An O atom (bonded to 2 In and 1 Ga at 1.84 to 2.14 Å) in amorphous In-Ga oxide (In:Ga = 2:1) (defect-free, quenched sample 7) was studied in HSE06 on r2SCAN geometries (remark: such values missed their lab check; a learned potential made the glass), where its ¹⁷O quadrupole coupling constant (C_Q) equals 5.84 MHz.

An O atom (neighbours Ga at 1.80 Å (which has 4 O), Ga at 1.84 Å (3 O); 3.79 Å from the defect) at an O vacancy holding one H (charge -1; as H on metal; the missing O was bonded to 3 Ga; nearest metals Ga at 1.9 Å, Ga at 2.0 Å, Ga at 2.5 Å, Ga at 2.9 Å and Zn at 3.0 Å) in amorphous Ga-Zn-O with Ga:Zn = 5:1 was studied in LAK on r2SCAN geometries (remark: such values missed their lab check; a learned potential made the glass; metals trap two of the electrons; includes a lasting rearrangement of the glass), where its ¹⁷O quadrupole coupling constant (C_Q) equals 4.89 MHz and its asymmetry ηQ of the quadrupole coupling tensor equals 0.86.

Within r²SCAN, an O atom (bonded to 2 In and 1 Zn; 3.69 Å from the defect) at an O vacancy holding one H (charge -1; as H on metal; the missing O was bonded to 3 In; nearest metals In at 2.1 Å, In at 2.2 Å, In at 2.3 Å, Zn at 3.1 Å and Zn at 3.2 Å) in amorphous In-Zn-O with In:Zn = 1:1 (remark: such values missed their lab check; a learned potential made the glass; it may ionize in a larger cell; metals trap two of the electrons, and in HSE06 such forms are almost never as stable as charge +1) is found to have a ¹⁷O quadrupole coupling constant (C_Q) of 4.94 MHz and an asymmetry ηQ of the quadrupole coupling tensor of 0.15.

Within HSE06 on r2SCAN geometries, an O atom (bonded to 1 In, 2 Ga and 1 Zn; 2.37 Å from the defect) at an O vacancy (charge +2; the missing O was bonded to 1 In, 2 Ga and 1 Zn; nearest metals Ga at 1.9 Å, Zn at 2.2 Å, In at 2.3 Å, Ga at 2.4 Å and Ga at 3.5 Å) in amorphous 1:4:1 indium-gallium-zinc oxide (remark: such values missed their lab check; a learned potential made the glass; includes a lasting rearrangement of the glass) is found to have a ¹⁷O quadrupole coupling constant (C_Q) of 3.19 MHz.

Within r²SCAN, an O atom (bonded to 4 Zn; 3.35 Å from the defect) at an O vacancy holding two H (charge 0; as two H on metals; the missing O was bonded to 1 In and 3 Zn; nearest metals Zn at 1.8 Å, In at 1.8 Å, Zn at 2.2 Å, Zn at 2.7 Å and In at 3.2 Å) in amorphous In-Zn oxide (In:Zn = 1:2) (remark: such values missed their lab check; a learned potential made the glass) is found to have a ¹⁷O quadrupole coupling constant (C_Q) of 1.61 MHz and an asymmetry ηQ of the quadrupole coupling tensor of 0.40.

Within HSE06 on r2SCAN geometries, an O atom (bonded to 1 In, 2 Ga and 1 Zn; 3.19 Å from the defect) at interstitial H (charge -1; as H on metal; nearest metals Zn at 1.9 Å, In at 1.9 Å, Zn at 2.2 Å, Zn at 2.5 Å and Zn at 3.2 Å) in amorphous 1:1:4 indium-gallium-zinc oxide (remark: such values missed their lab check; a learned potential made the glass; usually not the lowest form at this charge; includes a lasting rearrangement of the glass) is found to have a ¹⁷O quadrupole coupling constant (C_Q) of 2.92 MHz.

Within r²SCAN, an O atom (bonded to 1 In and 2 Ga; 3.95 Å from the defect) at interstitial H (charge -1; as H on metal; nearest metals In at 1.8 Å, Zn at 1.9 Å, Ga at 2.3 Å, In at 2.6 Å and In at 3.5 Å) in amorphous 2:3:1 indium-gallium-zinc oxide (remark: such values missed their lab check; a learned potential made the glass; usually not the lowest form at this charge; includes a lasting rearrangement of the glass) is found to have a ¹⁷O quadrupole coupling constant (C_Q) of 3.37 MHz and an asymmetry ηQ of the quadrupole coupling tensor of 0.72.

Within r²SCAN, an O atom (bonded to 1 In, 1 Ga and 1 Zn; 3.37 Å from the defect) at an O vacancy (charge 0; the missing O was bonded to 1 Ga and 3 Zn; nearest metals Ga at 1.4 Å, Zn at 1.7 Å, Zn at 1.8 Å, Zn at 2.5 Å and Zn at 3.5 Å) in amorphous 1:3:6 indium-gallium-zinc oxide (remark: such values missed their lab check; a learned potential made the glass) is found to have a ¹⁷O quadrupole coupling constant (C_Q) of 4.86 MHz and an asymmetry ηQ of the quadrupole coupling tensor of 0.34.

An O atom (bonded to 3 In and 1 Zn; 3.05 Å from the defect) at interstitial H (charge -1; as a hydroxyl; nearest metals Zn at 2.4 Å, Zn at 2.5 Å, In at 2.7 Å, In at 3.0 Å and Zn at 3.1 Å) in amorphous In-Ga-Zn oxide (In:Ga:Zn = 5:1:3) was studied in HSE06 on r2SCAN geometries (remark: such values missed their lab check; a learned potential made the glass; it may ionize in a larger cell; metals trap two of the electrons, and in HSE06 such forms are almost never as stable as charge +1; the sign means little, as η is near 1), where its ¹⁷O quadrupole coupling constant (C_Q) equals 2.26 MHz.

Within LAK on r2SCAN geometries, an O atom (bonded to 1 In and 3 Zn; 3.35 Å from the defect) at interstitial H (charge +1; as a hydroxyl; nearest metals Zn at 2.4 Å, Zn at 2.5 Å, Zn at 2.7 Å, In at 2.8 Å and Zn at 3.0 Å) in amorphous In-Zn-O with In:Zn = 1:3 (remark: such values missed their lab check; a learned potential made the glass) is found to have a ¹⁷O quadrupole coupling constant (C_Q) of -1.31 MHz.

An O atom (bonded to 3 Ga; 3.24 Å from the defect) at an O vacancy holding two H (charge 0; as two H on metals; the missing O was bonded to 3 Ga; nearest metals Ga at 1.7 Å, Ga at 2.1 Å, Ga at 2.9 Å, Ga at 3.2 Å and Ga at 3.5 Å) in amorphous Ga2O3 was studied in r²SCAN (remark: such values missed their lab check; a learned potential made the glass), where its ¹⁷O quadrupole coupling constant (C_Q) equals 5.54 MHz and its asymmetry ηQ of the quadrupole coupling tensor equals 0.13.

Within r²SCAN, an O atom (bonded to 1 In and 2 Ga at 1.83 to 2.09 Å) in amorphous 1:3:2 indium-gallium-zinc oxide (pristine, quenched model 6) (remark: such values missed their lab check; a learned potential made the glass) is found to have a ¹⁷O quadrupole coupling constant (C_Q) of 5.25 MHz and an asymmetry ηQ of the quadrupole coupling tensor of 0.24.

Within LAK on r2SCAN geometries, an O atom (bonded to 3 Ga; 3.39 Å from the defect) at an O vacancy holding one H (charge +1; as H on metal; the missing O was bonded to 3 Ga; nearest metals Ga at 1.8 Å, Ga at 1.9 Å, Ga at 2.9 Å, Ga at 3.5 Å and Zn at 3.5 Å) in amorphous Ga-Zn-O with Ga:Zn = 2:1 (remark: such values missed their lab check; a learned potential made the glass) is found to have a ¹⁷O quadrupole coupling constant (C_Q) of 2.72 MHz.

Within r²SCAN, an O atom (bonded to 3 Ga; 3.41 Å from the defect) at interstitial H (charge +1; as a hydroxyl; nearest metals Ga at 2.2 Å, Ga at 2.5 Å, In at 2.6 Å, Ga at 2.8 Å and Ga at 3.0 Å) in amorphous In-Ga-O with In:Ga = 1:5 (remark: such values missed their lab check; a learned potential made the glass) is found to have a ¹⁷O quadrupole coupling constant (C_Q) of 4.68 MHz and an asymmetry ηQ of the quadrupole coupling tensor of 0.57.

An O atom (bonded to 2 Ga and 1 Zn; to 1 In, 2 Ga and 1 Zn without the defect; 3.02 Å from the defect) at interstitial H (charge -1; as a hydroxyl; nearest metals Ga at 2.3 Å, Zn at 2.5 Å, Ga at 2.5 Å, Ga at 2.8 Å and Zn at 3.0 Å) in amorphous In-Ga-Zn oxide (In:Ga:Zn = 1:1:2) was studied in r²SCAN (remark: such values missed their lab check; a learned potential made the glass; metals trap two of the electrons, and in HSE06 such forms are almost never as stable as charge +1; includes a lasting rearrangement of the glass), where its ¹⁷O quadrupole coupling constant (C_Q) equals 5.10 MHz and its asymmetry ηQ of the quadrupole coupling tensor equals 0.42.

Within r²SCAN, an O atom (bonded to 2 In, 1 Ga and 1 Zn at 1.84 to 2.22 Å) in amorphous 5:1:6 indium-gallium-zinc oxide (pristine, quenched model 6) (remark: such values missed their lab check; a learned potential made the glass) is found to have a ¹⁷O quadrupole coupling constant (C_Q) of -3.22 MHz and an asymmetry ηQ of the quadrupole coupling tensor of 0.25.